Calculated properties

Within DFT (r2SCAN), Re on Al's site in alpha-Al2O3 (R-3c) (net spin 1 μB at charge -3 and 0 μB at charge -4) (remark: one charge is never the lowest (negative U); an unsure charge correction) is found to have a configuration coordinate displacement ΔQ for the -3/-4 transition of 5.11 amu^½ Å and a largest shift in atomic position between the relaxed -3 and -4 charge states of 0.57 Å.